Computed values

compound & space group & system & method & remark & result \\
\hline
ordered Hf₀.₅Ti₀.₅TaNbC₃ & P3m1 & +2.4% uniaxial strain parallel to [0001] & PBEsol & - & DOS within ~0.4 eV of E_F 0.311 states/eV per atom; ΔE vs. the undeformed cell 9.019 meV per atom; uniaxial normal stress (compression negative) 10.95 GPa \\
potassium aluminum tantalum chloride K₄AlTaCl₁₂ & R-3m & (10-10) in-plane biaxial strain of +1.6% & AM05 & doubtful & electron band mass 1.69 m_0 \\
3C-SiC & F-43m & (111) in-plane biaxial strain of -1% & PBEsol & - & ΔE vs. the undeformed cell 3.961 meV per atom; average of the two in-plane principal stresses (tension taken as positive) -6.172 GPa \\
CdTi2SnO6 & R3 & +1.8% shear strain between [0001] and [11-20] & SevenNet-0 (machine-learned potential) & - & ΔE vs. the undeformed cell 0.290 meV per atom; shear stress 0.386 GPa \\
Sr2MgWSe6 & I4/m & - & PBE & doubtful: it includes the strain energy of another functional's geometry & formation enthalpy -0.98 eV/atom \\
indium gallium phosphide In₂GaP₃ & P3m1 & - & PBE & - & density 4.418 g/cm^3; mean nearest-neighbor separation 2.479 Å; a-axis length 4.108 Å; lattice parameter c 10.09 Å; average nearest-neighbor distance at the 4-coordinate P site 2.519 Å \\
GeSn₂N₄ & Pm & - & PBEsol & - & cell volume per atom 14.8 Å^3/atom \\
Au-Bi compound Au₂Bi₅ & I4/mmm & at a pressure of 8 GPa & LDA & - & DOS within ~0.2 eV of E_F 0.514 states/eV per atom \\